## AcHO [P4/nmm], (103) slab
r²SCAN results
surface formation energy: 0.65 J m-2

## Cu₂Ti₃Nb₂O₁₂ [P-1]
DD-r2SCANH with spin-orbit coupling results
DD-r²SCANH Eg(min. direct) − Eg(fundamental): 0.05 eV